PBEsol on HSE06 geometries run on tetragonal rutile SnO2, substitutional In impurity at the Sn site adjacent to a substitutional In impurity at the Sn site (In_Sn–In_Sn), charge -1, spin 1/2, about Cs symmetry, nucleus: In with 6 O at 2.09 to 2.25 Å, part of the defect, 2.25 Å from the atom with the most spin (remark: the isotropic part lacks core polarization) finished: ¹¹⁵In isotropic hyperfine constant = -66.4 MHz, ¹¹⁵In anisotropic HF coupling A_aniso (A∥ = A_iso + 2A_aniso) = -1.27 MHz
RPBE on rescaled rev-vdW-DF2 geometries run on substitutional Rh at the Mo site 4.1 Å below the Si-terminated Mo3Si(110) surface (remark: the same calculation in rev-vdW-DF2 missed its lab check on pure metals) finished: ΔE_sub (Rh from Rh(s), Mo to Mo(s)) = 0.56 eV
r2SCAN run on Si2N2O in Cmc21, interstitial Co, in the lowest form on its migration path (remark: a rival form or path lies close; not checked against measurements) finished: relaxation volume ΔV_rel of the 0 charge state = -3.1 Å3
PBEsol on HSE06 geometries run on 4H-SiC, substitutional Mg impurity at the Si site adjacent to a native C interstitial (Mg_Si–C_i), 4H polytype, charge -1, spin 1/2, on the quasi-cubic site of Si, about Cs symmetry, nucleus: C with 4 Si at 1.86 to 1.90 Å, 3.03 Å from the atom with the most spin, mean of 2 alike finished: ¹³C isotropic hyperfine parameter a_iso = 11.1 MHz, dipolar part of the ¹³C hyperfine interaction, (A∥ − A_iso)/2 = 1.84 MHz, site spin magnetisation (Voronoi-cell integration) = 0.018 electrons